Computed values

Task: estimate the r2SCAN with half a core hole result for an O atom (neighbours Ga at 1.90 Å (which has 4 O), Ga at 1.90 Å (5 O), Ga at 2.12 Å (5 O), Zn at 2.14 Å (4 O); 3.09 Å from the defect) at an O vacancy (charge +2; the missing O was bonded to 3 Ga and 1 Zn; nearest metals Ga at 2.1 Å, Ga at 2.3 Å, Ga at 2.8 Å, Zn at 2.9 Å and Ga at 3.1 Å) in amorphous Ga-Zn mixed oxide with a molar Ga-to-Zn ratio of 5:1 (1 eV broadening, energy scale calibrated to ZnO's measured peak) (remark: not checked against measurements; a learned potential made the glass; includes a lasting rearrangement of the glass).
Answer: X-ray absorption cross-section σ at O K-edge peak 1 of 2 0.96 Mb and O K-edge absorption cross section at the 2nd of 2 peaks 1.45 Mb

Q: What does HSE06 ΔSCF on r2SCAN+rVV10 geometries give for a C atom (in C6H18N3Sn; bonded to 3 H and N; C-N 1.47 Å; one of 5 alike) of the adsorbed product of the step Sn(NMe2)4 → Sn(NMe2)3* + NMe2* on clean monoclinic HfO₂(1̄11) surface (coverage 0.76 per nm²) (remark: not checked against measurements; the product may have lower forms)?
A: The C 1s core-level shift relative to C bonded to 3 H and N in gas-phase Sn(NMe2)4 is 0.24 eV.

Q: What does HSE06 on r2SCAN geometries give for an O atom (bonded to 1 In, 1 Ga and 2 Zn; 3.15 Å from the defect) at an O vacancy holding one H (charge -1; as H on metal; the missing O was bonded to 2 Ga and 2 Zn; nearest metals Ga at 1.6 Å, Zn at 1.7 Å, Zn at 2.0 Å, Ga at 2.5 Å and Zn at 3.4 Å) in amorphous InGaZnO4 (cooled at 3 K/ps) (remark: such values missed their lab check; a learned potential made the glass; it may ionize in a larger cell; metals trap two of the electrons, and in HSE06 such forms are almost never as stable as charge +1)?
A: The ¹⁷O NMR quadrupolar coupling parameter C_Q is -2.97 MHz.

Task: estimate the GGA-PBEsol result for the solute Ag on the (111) surface of Rh (Fm-3m) (unreconstructed, with the B step (close-packed, with a triangular microfacet), on the vicinal (332) surface with terraces 12.3 Å wide, one Ag per 8.0 Å of step, with Ag as an adatom on the terrace, in an hcp hollow).
Answer: height relative to the unrelaxed terrace 2.12 Å and shortest silver-rhodium distance 2.68 Å

Q: What does r2SCAN+rVV10 give for the reaction N-H* + AlCl3 → N-AlCl2* + HCl (first ligand exchange) on NH₂/H-terminated Si(100)-(2×1) (one of each per dimer, all NH₂ on the same side of the dimer row) (1.18 nm² cell) (remark: not checked against measurements)?
A: The energy of adsorption of the unreacted species (exothermic taken as negative) is -2.12 eV, the reaction energy from separated reactants to separated products is -0.79 eV, the energy of reaction ΔEr at the most favourable site studied (reactants and products both separated) is -0.84 eV, the energy of reaction with all products still adsorbed, relative to the isolated reactants is -1.17 eV and the energy of desorption of the volatile reaction product is 0.38 eV.

Q: What does ωB97M-V//ωB97X-D3(BJ) give for the gas-phase dissociation AsH2(hmds)⁻ (in loosely held pieces) → AsH2⁻ + hmds (hmds: bis(trimethylsilyl)amido) (remark: not checked against measurements)?
A: The fragmentation energy at 0 K is 1.82 eV.

Q: What does GGA-PBEsol give for the band of the C-O stretch of CO bonded to Mo (the higher in wavenumber of 2 such; one mode per cell) at the reacting site after the step Mo(CO)6 → Mo(CO)5* + CO* on clean Al(111) surface (1.1 nm² cell) (remark: not checked against measurements; the product may have lower forms)?
A: The infrared intensity I⊥ (per cell, field perpendicular to the surface plane) is 790 km/mol.

Q: What does r2SCAN+rVV10 on rescaled rev-vdW-DF2 geometries give for O out-diffusion at the Co/Si-terminated CoSi(100) surface (the most weakly bound atom of an adsorbed layer of 10.3 O atoms/nm² (8 per cell), with the others left on the surface, from its most stable site 2.15 to 4.3 Å deep to that up to 2.15 Å deep) (remark: not checked against measurements; the slab may have a lower magnetic state; not the effective barrier, as the route passes a lower minimum that would trap the atom)?
A: The saddle-point energy relative to the initial site, ZPE not included is 0.94 eV.

Q: What does PBEsol ΔSCF on r2SCAN+rVV10 geometries give for a C atom (bonded to 3 H and N; one of 6 alike) of intact adsorbed HfCp(NMe2)3 on bare hexagonal La2O3(0001) (coverage 0.83 per nm²) (remark: not checked against measurements; a little less sure, as it converged slowly)?
A: The BE(C 1s) − BE(C 1s of C bound to 3 H and one N in gas-phase HfCp(NMe2)3) is -0.68 eV.

Q: What does r²SCAN give for an unsaturated bond on a Ge atom bonded to three other Ge atoms, close to the interface of HfO₂ on Ge(001) (0.7 Å into the Ge from interface 2, the lower (001) face of Ge against HfO2, total charge 0, reaction: Ge• + HF → Ge-F + H) (remark: one path at one site in one model; the released atom ends up bonded, not free; only H's modes are counted, with one too many at the saddle; not checked against measurements)?
A: The forward-barrier shift from zero-point motion with hydrogen is -0.101 eV, the zero-point energy correction to the forward activation energy, with deuterium is -0.072 eV, the ZPVE correction to the reverse reaction barrier with H is -0.143 eV, the change in reverse barrier height due to zero-point energy, D case is -0.101 eV, the reaction ZPE change, products minus reactants, with ¹H is 0.042 eV and the ΔE_ZPE (reaction, D) is 0.030 eV.

Task: estimate the r2SCAN+rVV10 result for the reaction Ti(OiPr)4 → Ti(OiPr)3* + OiPr* (dissociative adsorption) on bare TiN(100) (1.16 nm² cell) (remark: a structure isn't fully relaxed; crowded by its periodic images).
Answer: Bader charge of the reacting N atom at the transition state -1.75 e and Bader charge of the reacting O atom at the transition state -1.21 e

Q: What does PBEsol on HSE06 geometries give for Li on Ga's site in beta-Ga2O3 (C2/m) (charge -1, spin 1/2, on the Ga site with 4 O at a mean 1.84 Å, about Cs symmetry, nucleus: Li with 4 O at 1.83 to 2.03 Å, part of the defect, 2.03 Å from the atom with the most spin)?
A: The isotropic hyperfine constant a(⁷Li) is -2.97 MHz, the axial component b of the ⁷Li hyperfine tensor (A∥ = A_iso + 2b) is 1.73 MHz, the nuclear quadrupole coupling constant of lithium-7 is -0.11 MHz and the net unpaired spin inside the atomic Voronoi polyhedron is -0.003 electrons.

Task: estimate the HSE result for La at the Zr position neighboring an O vacancy in monoclinic ZrO₂ (P2₁/c) (charge -2, spin 1/2, on the O site with 3 Zr at a mean 2.09 Å, about C1 symmetry).
Answer: spin population summed over all La atoms 0.02 electrons, spin population summed over all O atoms 0.31 electrons and spin population summed over all Zr atoms 0.68 electrons

Task: estimate the r²SCAN result for amorphous Ta₄N with one Ta atom replaced by Ge (mean over sites) (remark: a learned potential made the glass).
Answer: Bader charge of Ge -0.89 e, Bader volume of Ge 18.9 Å³, magnetic moment of the germanium atom, m(Ge) 0 μB and NN distance around Ge 2.49 Å

Q: What does HSE give for oxygen vacancy near the a-ZrO₂/a-SiO₂ interface (0.3 Å into the amorphous ZrO2 from interface 1) (remark: one site in one model; the glass itself may hold the carrier; this method missed its lab check)?
A: The 0/-1 CTL referenced to the VBM of amorphous ZrO₂ is 4.71 eV and the -1/-2 CTL referenced to the VBM of amorphous ZrO₂ is 4.77 eV.

Q: What does r2SCAN-D4//ωB97X-D3(BJ) give for the gas-phase dissociative electron attachment e⁻ + Cu(hfac)2 → Cu(hfac) + hfac⁻ (hfac: hexafluoroacetylacetonato) (remark: not checked against measurements)?
A: The thermochemical reaction threshold ΔE(0 K) is -0.37 eV.

Task: estimate the RPBE//r2SCAN+rVV10 result for the etch reaction NiCl2(s) + 2 CH3COOH(g) → Ni(CH3COO)2(g) + 2 HCl(g) of bulk NiCl2 (R-3m) (remark: only r2SCAN+rVV10 has a lab check's verdict; a structure isn't fully relaxed; another spin state is close in energy).
Answer: overall reaction energy per removed atom 1.26 eV

Q: What does PBEsol on HSE06 geometries give for Ti at the Al position neighboring Zr at the Al position in AlN (charge +1, spin 1/2, about Cs symmetry, nucleus: Zr with 5 N at 2.03 to 2.87 Å, part of the defect, 3.12 Å from the atom with the most spin)?
A: The net unpaired spin inside the atomic Voronoi polyhedron is 0.103 electrons.

Task: estimate the transition-state theory on r2SCAN+rVV10 result for an adsorbed Co monomer on Cl-modified Ir(111) (¼ ML Cl) (remark: not checked against measurements; it has partly or wholly broken a bond of the surface; the slab's magnetism may be an artefact; the added element's arrangement is assumed; the prefactor is assumed, and may be tenfold off).
Answer: single-path hopping rate in the most favourable direction at 25 °C 3.7e+07 s⁻¹, single-path hopping rate in the most favourable direction at 100 °C 5.2e+08 s⁻¹, single-path hopping rate in the most favourable direction at 250 °C 1.1e+10 s⁻¹ and single-path hopping rate in the most favourable direction at 400 °C 6.8e+10 s⁻¹

Q: What does HSE give for C on O's site next to interstitial H in HfZrO4 (Pc) (on the O site with 2 Hf + 1 Zr neighbours at a mean 2.11 Å, net spin 1 μB at charge +2 and 0 μB at charge +1, in a metastable form at charge +1) (remark: it has rearranged away from the named sites; one charge is never the lowest (negative U); such barriers missed their lab check, and real ones can be far lower)?
A: The height of the crossing point above the initial-state minimum in the configuration coordinate diagram, electron capture at q = +2 is 1.22 eV and the activation barrier for capture of an electron at charge +2, Marcus model is 1.04 eV.

Q: What does transition-state theory with Eckart tunneling on PW6B95-D3(BJ)//ωB97X-D3(BJ) give for the gas-phase abstraction Ni(tmeda)Cl₂ + F → Ni(CH₃N(CH₃)CH₂CHN(CH₃)CH₃)Cl₂ + HF (tmeda: tetramethylethylenediamine) (remark: not checked against measurements; in ωB97M-V at 300 °C it's limited by collisions, so only an upper bound; spin-contaminated; part of the path wasn't followed, so the barrier may be higher; overstated, as the saddle lies below the reactants)?
A: The log₁₀ of the second-order rate constant (cm³ molecule⁻¹ s⁻¹) in the infinite-pressure limit at 100 °C is -9.3, the log₁₀ of the second-order rate constant (cm³ molecule⁻¹ s⁻¹) in the infinite-pressure limit at 200 °C is -9.2, the log₁₀ of the second-order rate constant (cm³ molecule⁻¹ s⁻¹) in the infinite-pressure limit at 300 °C is -9.2 and the log₁₀ of the second-order rate constant (cm³ molecule⁻¹ s⁻¹) in the infinite-pressure limit at 400 °C is -9.2.

Task: estimate the rev-vdW-DF2 result for an ordered monolayer of the thiol C4H10S (R-SH → RS* + ½ H2, R = butyl) on bare (100) surface of TiC (4.29 molecules per nm², 2 per cell).
Answer: count of tail torsion angles in the gauche state 0 per cell, avg. no. of bonds to substrate 4 per molecule, mean bonding distance between sulfur in the molecule and carbon in the surface 1.79 Å and mean bonding distance between sulfur in the molecule and titanium in the surface 2.81 Å

Q: What does B3LYP-D4/C-PCM give for the first activated complex formed when an aqueous HF₂⁻ ion breaks the scandium–nitrogen bond of the ScN model compound ScCl₂(H₂O)-NHSc(OH)₂(H₂O) (3 further explicit waters, etchant at 1 mol/L, a path on which the metal first binds the new group; at this point: Sc-F forms)?
A: The Sc–N distance to the leaving group is 2.194 Å, the modulus of the imaginary frequency ωi is 132 cm⁻¹, the bond-forming Sc–F distance is 2.661 Å and the entering group–reaction centre–leaving group angle is 79 degrees.

Task: estimate the r²SCAN result for interstitial F at the coincidence interface of C54 TiSi2(001) with N-terminated wurtzite AlN(000-1) (one solute atom per 0.79 nm², matched at 4:9 surface cells, rotated by 0.1°, AlN strained by 2.5% and 1.9%, with a the shortest axis and c the longest) (remark: not checked against measurements; an idealized interface, with no sites tried inside the AlN; the fracture surfaces are metastable; a lower, rearranged form on a fracture surface isn't counted; the conductor would break within itself first).
Answer: E_seg^FS, interstitial solute from bulk TiSi₂ to the TiSi₂ fracture surface (negative = bound) -5.38 eV

Q: What does LAK on r2SCAN geometries give for a Ga atom (bonded to 4 O; 3.71 Å from the defect) at interstitial H (charge -1; as H on metal; nearest metals Zn at 1.7 Å, Ga at 1.7 Å, Ga at 2.7 Å, Zn at 2.8 Å and Zn at 3.1 Å) in amorphous Ga-Zn mixed oxide with a molar Ga-to-Zn ratio of 1:2 (remark: such values missed their lab check; a learned potential made the glass; usually not the lowest form at this charge)?
A: The gallium-71 quadrupolar coupling C_Q is 13.8 MHz.

Task: estimate the harmonic transition-state theory on RPBE//rev-vdW-DF2 result for SiH₂I₂* dissociation to SiH₂I* + I* on the (111) face of Si-terminated CoSi₂ carrying 3.4 acetylacetonate per nm² (1.49 nm² cell, acac: acetylacetonate) (remark: the surface itself rearranges; the layer rearranges into a lower form than its reference; the layer has a lower arrangement that the search missed; counts from the reactant's rearranged layer; the top may be too high, as its layer is in a higher form than the reactant's; the barrier may be too low, as DFT didn't follow the whole path; a lower path may have been missed; the reactant is unbound in this method, so this means little).
Answer: log10 of the forward rate coefficient in s⁻¹ at 200 °C -17.1, log10 of the forward rate coefficient in s⁻¹ at 300 °C -12.0 and log10 of the forward rate coefficient in s⁻¹ at 400 °C -8.5

Q: What does r2SCAN with a full core hole give for an O atom (neighbours Ga at 1.89 Å (which has 4 O), Ga at 1.98 Å (4 O), Ga at 1.98 Å (4 O), In at 2.57 Å (5 O); 2.51 Å from the defect) at an O vacancy (charge +2; the missing O was bonded to 2 In and 1 Ga; nearest metals Ga at 2.2 Å, In at 2.5 Å, In at 2.6 Å, Ga at 3.1 Å and In at 3.4 Å) in amorphous InGaZnO_x (In/Ga/Zn molar ratio 1/4/1) (1 eV broadening, energy scale calibrated to ZnO's measured peak) (remark: not checked against measurements; a learned potential made the glass)?
A: The X-ray absorption cross-section σ at O K-edge peak 1 of 2 is 1.34 Mb and the O K-edge absorption cross section at the 2nd of 2 peaks is 1.09 Mb.

Task: estimate the LAK on r2SCAN geometries result for a Zn atom (bonded to 4 O at 1.97 to 2.01 Å) in amorphous In-Ga-Zn oxide (In:Ga:Zn = 5:1:6) (defect-free, quenched sample 6) (remark: such values missed their lab check; a learned potential made the glass).
Answer: nuclear quadrupole coupling constant C_Q of ⁶⁷Zn 14.9 MHz

Q: What does PBEsol ΔSCF on r2SCAN geometries give for Ru at the Ga position in CuAu-I ordered InGaAs₂ (In and Ga in alternate (001) planes (the real alloy is mostly random), charge +1, atom: In with 4 As at 2.62 to 2.67 Å, 4.2 Å from the defect) (remark: such values missed their lab check, which had only other elements; one k-point can split like atoms by about 0.3 eV)?
A: The In 3d core-level binding energy shift from the defect-free crystal is 0.10 eV.

Task: estimate the r2SCAN+rVV10 result for the reaction O-V(NMe2)3* + H2O + H2O → O-V(NMe2)2(OH)* + HNMe2 + H2O (co-reactant's ligand exchange; following O-H* + V(NMe2)4 → O-V(NMe2)3* + HNMe2; the grafted V is bonded to one O of the surface) on α-cristobalite SiO₂(101) with 4.9 Q3 silanols (single Si-OH) per nm² (1.63 nm² cell) (remark: the reference surface isn't in its lowest form; the reference surface relaxed to a lower form).
Answer: new V-O bond length in the product 1.80 Å

Task: estimate the ωB97M-V//ωB97X-D3(BJ) result for the gas-phase dissociation MnCp(CO)(N2)⁺ → MnCp(CO) + N2⁺ (remark: not checked against measurements; a ground state's spin is unsure).
Answer: fragmentation energy at 0 K 10.06 eV

Q: What does GGA-PBEsol give for Re diffusion in bulk Ru (remark: the same calculation in r2SCAN missed its lab check)?
A: The Em of the substitutional Re–Ru vacancy pair is 2.54 eV.